- zirconium titanium carbide Zr3Ti3C4 (C2), constrained to the Zr3Mo3C4 lattice: DFT (PBEsol) electron-phonon coupling constant λ 0.421, electron mean free path at 300 K 3.247 nm
- BaCaAuAg (F-43m): r2SCAN meta-GGA electron-phonon coupling constant λ 0.578, electron mean free path at 300 K 4.631 nm
- BaCaZnMg (F-43m): r2SCAN meta-GGA (remark: doubtful) electron-phonon coupling constant λ 0.706
- Nb-Mo compound NbMo (Fd-3m): r2SCAN meta-GGA electron-phonon coupling constant λ 0.327, electron mean free path at 300 K 12.84 nm
- Cu-Al compound CuAl3 (C2/c): r2SCAN meta-GGA electron-phonon coupling constant λ 0.392, electron mean free path at 300 K 14.71 nm
- Y-Pt-Ag compound Y2PtAg (Amm2): r2SCAN meta-GGA electron-phonon coupling constant λ 0.280, electron mean free path at 300 K 8.545 nm
- strontium zinc germanide SrZn2Ge2 (C2/m): DFT (PBEsol) (remark: doubtful) electron-phonon coupling constant λ 0.209, electron mean free path at 300 K 13.51 nm
- elemental barium (Ba) (Im-3m): r2SCAN meta-GGA electron-phonon coupling constant λ 0.218, electron mean free path at 300 K 13.93 nm
- Cu-Zn-Al compound Cu5ZnAl2 (Cmmm), constrained to the Ni5ZnAl2 lattice: DFT (PBEsol) electron-phonon coupling constant λ 0.206, electron mean free path at 300 K 26.10 nm
- Mg-Y-Al compound MgY2Al (Fm-3m): r2SCAN meta-GGA electron-phonon coupling constant λ 0.216, electron mean free path at 300 K 7.409 nm
- MgScCu4 (F-43m): r2SCAN meta-GGA electron-phonon coupling constant λ 0.273, electron mean free path at 300 K 9.920 nm
- yttrium indium germanide Y2InGe (Amm2): r2SCAN meta-GGA electron-phonon coupling constant λ 0.359, electron mean free path at 300 K 5.433 nm